The etch step (*Si)2(*SiH)CH + HCl(g) → (*Si)2CH2 + *SiHCl (HCl breaking the C-Si dimer bond; C in place of the reacting Si atom) on (100) silicon with a 2×1 dimer reconstruction and every dimer atom singly H-terminated (A_cell = 1.18 nm²) was studied in transition-state theory on HSE06-D3(BJ)//r2SCAN+rVV10 (remark: r2SCAN+rVV10 missed its lab check on barriers), where its log10 of the elementary-step rate per free surface site in s⁻¹ from the gas at p = 1 Torr and T = 25 °C equals -22.0, its log10 of the elementary-step rate per free surface site in s⁻¹ from the gas at p = 1 Torr and T = 250 °C equals -11.2, its log10 of the elementary-step rate per free surface site in s⁻¹ from the gas at p = 1 Torr and T = 600 °C equals -5.3, its log10 k (k in s⁻¹, reaction from the adsorbed state, 25 °C) equals -17.1, its log10 k (k in s⁻¹, reaction from the adsorbed state, 250 °C) equals -4.6 and its log10 k (k in s⁻¹, reaction from the adsorbed state, 600 °C) equals 2.1. Within transition-state theory on HSE06-D3(BJ)//r2SCAN+rVV10, the etch step (*Ge)(*GeH)(*Si)SiF + HF(g) → (*Ge)(*GeH)SiF2 + *SiH (HF breaking the Si-Si back bond) on (2×1)-reconstructed Si0.5Ge0.5(100) surface with each dimer atom terminated by one hydrogen atom (reactant geometry at Si: r(Si–F) = 1.61, r(Si–Si) = 2.36, r(Si–Ge) = 2.40 and 2.46 Å, scissile bond 2.36 Å, A_cell = 1.22 nm²) (remark: r2SCAN+rVV10 missed its lab check on barriers; one random arrangement of the alloy) is found to have a log10 of the elementary-step rate per free surface site in s⁻¹ from the gas at p = 1 Torr and T = 25 °C of -19.1, a log10 of the elementary-step rate per free surface site in s⁻¹ from the gas at p = 1 Torr and T = 250 °C of -9.6, a log10 of the elementary-step rate per free surface site in s⁻¹ from the gas at p = 1 Torr and T = 600 °C of -4.4, a log10 k (k in s⁻¹, reaction from the adsorbed state, 25 °C) of -14.4, a log10 k (k in s⁻¹, reaction from the adsorbed state, 250 °C) of -2.9 and a log10 k (k in s⁻¹, reaction from the adsorbed state, 600 °C) of 3.3.